[PBEsol on HSE06 geometries] C (Fd-3m), B on C's site next to Si on C's site, charge 0, spin 1/2, about C3v symmetry, nucleus: C with 4 C at 1.53 to 1.55 Å, 2.31 Å from the atom with the most spin, mean of 3 alike: A_iso(¹³C) = 19.5 MHz, anisotropic ¹³C HFC A_aniso (A∥ = A_iso + 2A_aniso) = 5.54 MHz, net unpaired spin inside the atomic Voronoi polyhedron = 0.041 electrons
[PBEsol on HSE06 geometries] 4H-SiC, Mg–P complex (Mg_{Si}–P_{C}), 4H polytype, charge +2, spin 3/2, on the quasi-cubic site of C and the quasi-cubic site of Si, about C3v symmetry, nucleus: C with 4 Si at 1.87 to 1.90 Å, 2.85 Å from the atom with the most spin, mean of 6 alike: A_iso(¹³C) = 2.58 MHz, anisotropic ¹³C HFC A_aniso (A∥ = A_iso + 2A_aniso) = 2.24 MHz, net unpaired spin inside the atomic Voronoi polyhedron = 0.068 electrons
[HSE06] α-Al2O3, C–Cl complex (C_{Al}–Cl_{O}), charge +1, spin 1/2, about C1 symmetry, nucleus: C with 3 O at 1.35 to 1.41 Å, part of the defect and with the most spin: A_iso(¹³C) = 607 MHz, anisotropic ¹³C HFC A_aniso (A∥ = A_iso + 2A_aniso) = 78.2 MHz, net unpaired spin inside the atomic Voronoi polyhedron = 0.689 electrons, local s-channel spin population (PAW-sphere projection) = 0.091 electrons, p-projected spin magnetization within the atom's PAW sphere = 0.395 electrons